First-principles data

With PET-OMat-S (machine-learned potential), we obtain for Zr3Ni2Si3Ge (Cm) (remark: without LO-TO splitting) an ω_max(Γ) of 439 cm⁻¹.